Simulation summary

CuNbSe2(11-20) surface (space group P6_3mc), 3.5 Å film; BEEF-vdW (remark: doubtful: it includes the strain energy of another functional's geometry); surface energy: 0.8 J/m²
BiSc5(1 0 0) surface (space group Cmmm), 6.7 Å film; HSEsol+SOC (remark: doubtful: it includes the strain energy of another functional's geometry); surface energy: 1.1 J/m²